Computed values

compound & case & functional & remark & result \\
\hline
gas-phase reaction SnF4(NCMe) → SnF4 + MeCN & NCMe: acetonitrile & ωB97M-V//PBE0-D3(BJ) & not checked against measurements & bond strength as the dissociation enthalpy at T = 298 K 71.6 kJ mol⁻¹; Gibbs free energy of reaction at 298 K and 1 bar 33 kJ mol⁻¹; Gibbs free energy of reaction at 500 K and 1 bar 4 kJ mol⁻¹; Gibbs free energy of reaction at 700 K and 1 bar -25 kJ mol⁻¹ \\
gas-phase reaction InH2(NEtMe) → InH(NEtMe) + H & - & PBE0-D3(BJ) & not checked against measurements & bond strength as the dissociation enthalpy at T = 298 K 287.6 kJ mol⁻¹; entropy of reaction, ΔS$_{rxn}$ (T = 298 K, P = 1 bar) 119 J/(mol K) \\
the gas-phase reaction MoO2H2 → MoO2H + H & - & ωB97M(2)//PBE0-D3(BJ) & not checked against measurements & bond strength as the dissociation enthalpy at T = 298 K 299.0 kJ mol⁻¹ \\
gas-phase reaction MoCl5(NCMe) → MoCl5 + MeCN & NCMe: acetonitrile & r2SCAN-D4//PBE0-D3(BJ) & this method missed its lab check & bond strength as the dissociation enthalpy at T = 298 K 63.1 kJ mol⁻¹ \\